Q: What does PET-OMat-S (machine-learned potential) give for the (110) surface of Mg4Ag5Bi (P4/mmm) (4.8 Å film)?
A: The surface energy is 0.65 J/m2.

Task: estimate the mBEEF result for the (10-10) surface of Ba2Ag6In (P-3m1) (10.9 Å film) (remark: doubtful: it includes the strain energy of another functional's geometry).
Answer: surface energy 0.42 J/m2

Q: What does SevenNet-l3i5 (machine-learned potential) give for the Ta5Ti2 (100) surface (I4/mmm) (d_slab = 4.9 Å)?
A: The surface energy is 2.05 J/m2.

Task: estimate the DFT-PBEsol result for the Ni3Sr2 (110) surface (Cmce) (d_slab = 6.7 Å).
Answer: surface energy 1.07 J/m2

Q: What does r²SCAN+rVV10 give for the Zr2MnIn2S6 (010) surface (C2/m) (d_slab = 16.3 Å) (remark: not the ground state; doubtful: it includes the strain energy of another functional's geometry)?
A: The surface energy is 0.97 J/m2.

Q: What does optPBE-vdW give for the NbLa6O12 (10-11) surface (R-3) (d_slab = 13.2 Å) (remark: doubtful: it includes the strain energy of another functional's geometry)?
A: The surface energy is 1.10 J/m2.

Task: estimate the DFT-HSE06 result for the InCuAg3 (100) surface (Pnma) (d_slab = 7.0 Å) (remark: doubtful: it includes the strain energy of another functional's geometry).
Answer: surface energy 0.97 J/m2

Q: What does MACE-MPA-0 (machine-learned potential) give for the V2Sc2O7 (010) surface (C2/m) (d_slab = 13.3 Å)?
A: The surface energy is 1.17 J/m2.

Q: What does HSEsol give for the (100) surface of In3Ga2P5 (Imm2) (8.0 Å film) (remark: doubtful: it includes the strain energy of another functional's geometry)?
A: The surface energy is 0.78 J/m2.

Q: What does DFT-r2SCAN give for the InCuPd4 (110) surface (C2/m) (d_slab = 10.4 Å)?
A: The surface energy is 1.64 J/m2.

Task: estimate the DFT-PBEsol result for the (001) surface of Sc2ZnN (Cmcm) (6.6 Å film).
Answer: surface energy 1.51 J/m2

Q: What does N12-SX give for the (001) surface of KCN (Pmmn) (15.8 Å film) (remark: doubtful: it includes the strain energy of another functional's geometry)?
A: The surface energy is 0.30 J/m2.